Calculated properties

MnSe2V [P-3m1, #164] was studied in r2SCAN meta-GGA, where its max. atomic moment equals 4.34 μB, its magnetic polarization J equals 0.00 T and its energy change from FM to the most stable non-FM ordering equals -154 meV per magnetic atom.
Within HSE06 hybrid DFT, KNaO [I4_122, #98] is found to have a computed E_gap of 1.20 eV.